Computed values

* BaSrH₃I (C2/m, #12): GGA-PBEsol calculated smallest direct gap 1.996 eV
* BaLaTeS (C2/m, #12): HSE calculated band gap 0.00 eV
* InGaZnO₄ (indium gallium zinc oxide) (R3m, #160), under 8 GPa pressure: r²SCAN change in volume -3.983 %
* Ga4Sn2TeS (I-4): r²SCAN volume 27.4 Å³/atom